formula  system  theory  remark  bond dissociation energy at 0 K [eV]
unimolecular decomposition of CFBr2I(g) to CBr2I(g) and F(g)  -  B2GP-PLYP-D3(BJ)//ωB97X-D3(BJ)  not checked against measurements  4.26
bond breaking in a free CoS molecule to give neutral Co and S atoms  -  CCSD(T)//ωB97X-D3(BJ)  not checked against measurements  3.82
the gas-phase dissociation ScH2(OH) → ScH(OH) + H  -  PBE0-D3(BJ)//ωB97X-D3(BJ)  not checked against measurements  2.91
gas-phase dissociation BeMe2 → BeMe + CH3  -  r²SCAN-D4//ωB97X-D3(BJ)  not checked against measurements  3.68
the gas-phase dissociation PMe2(NHtBu) → PMe(NHtBu) + CH3  -  r²SCAN-D4//ωB97X-D3(BJ)  not checked against measurements  2.65
gas-phase dissociation ZrCp → Zr + Cp  -  PBE0-D3(BJ)//ωB97X-D3(BJ)  not checked against measurements; a ground state's spin is unsure; an atom's spin-orbit lowering may be too small  4.44
reaction RuF2(OH)(g) → RuF2(g) + OH(g)  -  ωB97M-V//ωB97X-D3(BJ)  not checked against measurements  2.41
gas-phase dissociation AlMe2(OAc) → AlMe2 + OAc  -  PBE0-D3(BJ)//ωB97X-D3(BJ)  not checked against measurements  5.72
unimolecular decomposition of CHBrI(g) to CHBr(g) and I(g)  -  ωB97M-V//ωB97X-D3(BJ)  not checked against measurements; a ground state's spin is unsure  2.30
unimolecular decomposition of GaH2(NH3)(g) to GaH(NH3)(g) and H(g)  -  B2GP-PLYP-D3(BJ)//ωB97X-D3(BJ)  not checked against measurements  1.93
gas-phase dissociation SiH3(OMe) → SiH3 + OCH3  -  PBE0-D3(BJ)//ωB97X-D3(BJ)  not checked against measurements  4.40
gas-phase dissociation SH(NMe2) → SH + NMe2  -  r²SCAN-D4//ωB97X-D3(BJ)  not checked against measurements  2.26
unimolecular decomposition of SF4Cl(g) to SF3Cl(g) and F(g)  -  ωB97M-V//ωB97X-D3(BJ)  not checked against measurements  1.82
gas-phase dissociation AuMe(CO) → Au(CO) + CH3  -  PBE0-D3(BJ)//ωB97X-D3(BJ)  not checked against measurements  3.40
bond breaking in a free FeO molecule to give neutral Fe and O atoms  -  r²SCAN-D4//ωB97X-D3(BJ)  not checked against measurements  4.94
unimolecular decomposition of PbF3(g) to PbF2(g) and F(g)  -  CCSD(T)//ωB97X-D3(BJ)  not checked against measurements  1.32
bond breaking in a free SrBr molecule to give neutral Sr and Br atoms  -  CCSD(T)//ωB97X-D3(BJ)  not checked against measurements  3.55
unimolecular decomposition of AsHCl2(g) to AsCl2(g) and H(g)  -  CCSD(T)//ωB97X-D3(BJ)  not checked against measurements  2.78
unimolecular decomposition of InHCl2(g) to InCl2(g) and H(g)  -  B2GP-PLYP-D3(BJ)//ωB97X-D3(BJ)  not checked against measurements  2.74
gas-phase dissociation SnH2(iPr) → SnH(iPr) + H  -  ωB97M-V//ωB97X-D3(BJ)  not checked against measurements  2.04
gas-phase dissociation Si(NEt2)(OMe)3 → Si(OMe)3 + NEt2  -  B2GP-PLYP-D3(BJ)//ωB97X-D3(BJ)  not checked against measurements  4.34
the gas-phase dissociation GeMeF3 → GeF3 + CH3  -  ωB97M-V//ωB97X-D3(BJ)  not checked against measurements  3.65
the gas-phase dissociation tBuNH2 → tBu + NH2  parent molecule: tert-butylamine  ωB97M-V//ωB97X-D3(BJ)  not checked against measurements  3.59
bond scission in a free Ir(N2) molecule yielding Ir and N2  -  PBE0-D3(BJ)//ωB97X-D3(BJ)  not checked against measurements  1.04
gas-phase dissociation WO(OMe) → WO + OCH3  -  CCSD(T)//ωB97X-D3(BJ)  not checked against measurements; a ground state's spin is unsure  4.33
gas-phase dissociation SnMeI3 → SnI3 + CH3  -  r²SCAN-D4//ωB97X-D3(BJ)  not checked against measurements  2.31
bond scission in a free Pd(CO) molecule yielding Pd and CO  -  r²SCAN-D4//ωB97X-D3(BJ)  not checked against measurements  2.42
reaction BCl2(NCO)(g) → BCl2(g) + NCO(g)  -  B2GP-PLYP-D3(BJ)//ωB97X-D3(BJ)  not checked against measurements  5.76
unimolecular decomposition of SiHF2(g) to SiHF(g) and F(g)  -  CCSD(T)//ωB97X-D3(BJ)  not checked against measurements  5.19
unimolecular decomposition of MoFCl5(g) to MoFCl4(g) and Cl(g)  -  PBE0-D3(BJ)//ωB97X-D3(BJ)  not checked against measurements  1.34
gas-phase dissociation NbO(OMe)2 → Nb(OMe)2 + O  -  B2GP-PLYP-D3(BJ)//ωB97X-D3(BJ)  not checked against measurements  7.35
the gas-phase dissociation InH2(OH) → InH(OH) + H  -  B2GP-PLYP-D3(BJ)//ωB97X-D3(BJ)  not checked against measurements  2.84